Computed values

R-stacked bilayer WSe2 halfway between the AbA BcB and AbA CaC stackings, under a normal load of 8 GPa, stacking sequence read from the bottom, uppercase = anion by rev-vdW-DF2 (remark: not checked against measurements; sensitive to the choice of valence shells) → stacking energy (enthalpy) relative to AbA BcB 65.62 meV per unit cell, interlayer separation measured between the facing planes of atoms 2.771 Å